| crystal | symmetry | system | method | remark | result |
|---|---|---|---|---|---|
| bixbyite In2O3 | Ia-3 | Zr on In's site next to interstitial F, in its lowest form at each charge | hybrid DFT (HSE06) | not checked against measurements | relaxation volume in charge state 0 5.4 Å³; min. slope of formation energy vs. (001) biaxial tensile strain across orientational variants of the defect, charge 0 -63 meV/%; largest (most positive or least negative) strain derivative of the formation energy among defect orientations, (001) biaxial tension, q = 0 -54 meV/%; dE_f/dε for uniaxial stress ∥ [110] (ε > 0 in tension, q = 0, min. over orientations) -41 meV/%; strain sensitivity of the defect formation energy under [110] uniaxial tensile stress, signed maximum over orientations (q = 0) 2 meV/% |
| monoclinic HfO2 | - | defect pair of a La substitutional on Hf and a Nb substitutional on Hf, most stable configuration of each charge state | DD-r²SCAN | the supercell may bias an open shell's anisotropy; not checked against measurements | lowest eigenvalue of the elastic dipole tensor in charge state -1, with the Fermi level at the VBM (positive for lattice expansion) 11.3 eV; P_2 (principal elastic dipole components ordered P_1 ≤ P_2 ≤ P_3, positive = expansive), q = -1, E_F = E_VBM 17.8 eV; P_max(q = -1, E_F = E_VBM), largest eigenvalue of the elastic dipole tensor (positive = expansion) 23.2 eV |
| gas-phase protolysis MoH(CH3O)Cp2 + CH3OH → Mo(CH3O)2Cp2 + H2 | - | - | transition-state theory with Eckart tunneling on PBE0-D3(BJ)//ωB97X-D3(BJ) | the same calculation in ωB97M-V missed its lab check on rates | log10 k at 100 °C (high-pressure limit, k in cm³ molecule⁻¹ s⁻¹) -40.4; log10 k at 200 °C (high-pressure limit, k in cm³ molecule⁻¹ s⁻¹) -34.8; log10 k at 300 °C (high-pressure limit, k in cm³ molecule⁻¹ s⁻¹) -31.1; log10 k at 400 °C (high-pressure limit, k in cm³ molecule⁻¹ s⁻¹) -28.5 |
| clean InAs(111)B-(2×2) surface | - | reaction Sb(CH3)3(g) → Sb(CH3)2* + CH3* (dissociative adsorption) at two atoms of one trimer (bare As and bare As), 1.92 nm² supercell | r²SCAN+rVV10 | this method missed its lab check on barriers | activation energy from the adsorbed state 2.43 eV; transition state energy with respect to the isolated reactants 1.85 eV; effective energy barrier (largest climb from any state to any later state on the path) 2.43 eV |
| (001)-oriented tetragonal SrTiO3 with a clean TiO2-terminated surface | - | etch step *TiCl + HCl(g) → *TiCl-Cl + H (on 1 O) (HCl splitting its H-Cl bond; once the site has reacted with 1 HCl), 1.21 nm² supercell | RPBE//r²SCAN+rVV10 | not checked against measurements; a higher saddle may lie on the way; other bonds change too; the product isn't quite the equation's; the saddle covers only a later part of the step; the saddle covers only part of the step; the saddle may be that of another motion | reverse barrier 1.02 eV |
| fourth intermediate in the aqueous cleavage of the Si-O bond of SiF2-O in the ring SiF2O(SiH2O) (a cluster model of strained SiO2) by H3PO4 | - | 3 further explicit waters, etchant at 1 mol/L, associative path; at this point: adduct | ωB97M-V/SMD//B3LYP-D4 | - | WBI of the Si–O bond to the leaving group 0.38; IAO net charge q(Si) of the central atom 1.93 e; IAO charge on the leaving O -0.87 e |
| elementary step IrF6* → IrF5* + F* on the I-precovered (7.6 per nm²) Si-terminated IrSi(011) surface, axes b < a < c | - | supercell area of 1.57 nm² | harmonic transition-state theory on r²SCAN+rVV10//rev-vdW-DF2 | the same calculation in rev-vdW-DF2 missed its lab check on clean surfaces' barriers; the layer rearranges into a higher form than its reference, and a lower one may exist; any barrier to entering the layer is left out; may be too fast, as any rise to the separated fragments isn't counted | log₁₀ of the reaction probability per gas-surface collision at 300 °C, without blocking by the layer 0.0 |
| pristine TiN(100) | - | surface N atom (bonded to 5 Ti, and to Zr of the adsorbate; 0.1 Å above the adsorbate-free surface's top heavy atom) beside the adsorbed product of the step Zr(NEtMe)4 → Zr(NEtMe)3* + NEtMe*, areal coverage of 0.86 per square nanometer | RPBE ΔSCF on r²SCAN+rVV10 geometries | its lab check passed, but had no case like this; the product may have lower forms | binding energy of the N 1s photoemission line (zero at the Fermi level, calibrated using one measured line) 397.45 eV; N 1s chemical shift referenced to the substrate's own N 1s line 0.23 eV |